We ran PET-OMAD-S (machine-learned potential) on MoSi2-type AlAu2 and found that its V/N is 16 A^3/atom. When GaAlBAs3 [P3m1] is calculated with PET-OMat-S (machine-learned potential) (remark: without LO-TO splitting), the top zone-centre optical mode is 610 1/cm. When monoclinic SrBiBS4 [C2/m] (biaxially strained by -2.4% in the (100) plane) is calculated with r2SCAN, the V/N is 23 A^3/atom. When MoN2 [P-6m2] (+2.25% biaxial strain in the (0001) plane) is calculated with LDA, the energy difference ΔE with respect to the unstrained lattice is 18.67 meV atom⁻¹ and the average of the two in-plane principal stresses (tension taken as positive) is 14.31 GPa. We ran PET-OMat-S+D3(BJ) (machine-learned potential) on monoclinic ordered Bi2Te0.5Se2.5 [Cm] and found that its compression modulus is 35 GPa. We ran r2SCAN on rhombohedral ZrHgSe2 [R3m] and found that its calculated Eg^dir is 0.838 eV. We ran HISS on tetragonal TaRh2Al [P4/mmm] and found that its calculated Eg is 0.0 eV. When TaPd5 [Cmmm] (+0.8% biaxial strain in the (010) plane) is calculated with GAM, the average DOS within approximately ±0.2 eV of the Fermi level is 0.562 states/eV per atom, the energy difference ΔE with respect to the unstrained lattice is 1.226 meV atom⁻¹ and the average of the two in-plane principal stresses (tension taken as positive) is 1.570 GPa. When hexagonal Mo3GaC2 [P63/mmc] is calculated with vdW-DF-cx (remark: doubtful: it includes the strain energy of another functional's geometry), the enthalpy of formation is -0.1 eV atom⁻¹. We ran HSE06 on tetragonal ordered AlP0.2As0.8 [I-4] and found that its calculated Eg^dir is 2.572 eV. When IrPdCuGa [F-43m] (+2% biaxial strain in the (001) plane) is calculated with HSE06, the average DOS within approximately ±0.2 eV of the Fermi level is 0.242 states/eV per atom, the Fermi velocity averaged over the Fermi surface is 7.939 10⁵ m/s, the energy difference ΔE with respect to the unstrained lattice is 7.482 meV atom⁻¹ and the average of the two in-plane principal stresses (tension taken as positive) is 4.540 GPa. We ran vdW-DF on rhombohedral Y2In2AlN5 [R-3m] (+1.5% shear, axes [0001] and [11-20]) and found that its calculated Eg is 1.5 eV. We ran PBEsol on triclinic ZnCd3SSe2Te [P1] and found that its me* is 0.07 m_e. When tetragonal Ru2AuAl3 [P4/mmm] is calculated with r2SCAN, the ρ × λ parallel to the c axis is 25.37 10⁻¹⁶ Ω m². When orthorhombic TaRhAl [Imma] is calculated with r2SCAN, the ρ is 11.38 g/cc, the ⟨dNN⟩ is 2.628 angstrom, the unit-cell parameter a is 5.056 angstrom, the length of lattice vector b is 5.207 angstrom, the cell parameter along the c axis is 6.892 angstrom and the average distance from the Rh site to its 6 nearest neighbors is 2.536 angstrom. When W2O2Cl3F3 [Pm] is calculated with optPBE-vdW, the V/N is 21 A^3/atom. When orthorhombic ordered Mo0.375W0.625 [Pmm2] is calculated with PET-OMAD-S (machine-learned potential), the softest optical mode frequency at q = 0 (negative if unstable) is 109.0 1/cm. When cubic Ag3AsSe4 [P-43m] is calculated with r2SCAN (remark: without LO-TO splitting), the top zone-centre optical mode is 234 1/cm. When tetragonal NaInGeO4 [I-4] is calculated with PBEsol (remark: without LO-TO splitting), the top zone-centre optical mode is 765 1/cm. When Ba4BiTe2I [I4/mmm] is calculated with r2SCAN (remark: doubtful), the me* is 0.35 m_e. When triclinic ordered Si0.5Ge0.5O2 [P1] (under 6 GPa) is calculated with PBEsol (remark: without LO-TO splitting), the top zone-centre optical mode is 1090 1/cm. We ran PBEsol on tetragonal Ti2RhSi2 [P4/mbm] and found that its softest optical mode frequency at q = 0 (negative if unstable) is 111.7 1/cm. We ran PET-OMat-S+D3(BJ) (machine-learned potential) on rhombohedral ScBi3Se6 [R3m] and found that its compression modulus is 35 GPa. When VCu [P4/mmm] (on the lattice of VPt) is calculated with optB86b-vdW, the average DOS within approximately ±0.2 eV of the Fermi level is 1.395 states/eV per atom and the Fermi velocity averaged over the Fermi surface is 3.048 10⁵ m/s. When Al4SbAsBi2 [I-4] is calculated with PBE0, the calculated Eg is 1.7 eV. When trigonal ZrSeTe [P3m1] is calculated with rVV10, the average DOS within approximately ±0.4 eV of the Fermi level is 0.290 states/eV per atom. When rhombohedral PbSn4S5 [R-3m] is calculated with r2SCAN, the softest optical mode frequency at q = 0 (negative if unstable) is -69.22 1/cm. We ran PBEsol on tetragonal Pb2GeTe2F2 [P-4m2] and found that its V/N is 25 A^3/atom. Measurements on GeSe2 (phase not stated) find a refractive index of 2.83 (at 589 nm, middle principal value). When tetragonal GeSe2 (germanium diselenide) [I-42d] is calculated with r2SCAN, the softest optical mode frequency at q = 0 (negative if unstable) is 57.59 1/cm, the mean clamped-ion dielectric constant is 6.522, the directionally averaged long-wavelength refractive index is 2.554 and the double refraction (ne − no) is 0.066. When rhombohedral Hg2Zn3SSe4 [R3m] (biaxially strained by +3.6% in the (11-20) plane) is calculated with B3PW91, the calculated Eg^dir is 0.776 eV. We ran r2SCAN+D4 on tetragonal SrAu2O2 [I41/amd] and found that its V/N is 17 A^3/atom. When rhombohedral SrBi2HfO6 [R3] (under 6 GPa) is calculated with HSE06, the softest optical mode frequency at q = 0 (negative if unstable) is 81.85 1/cm.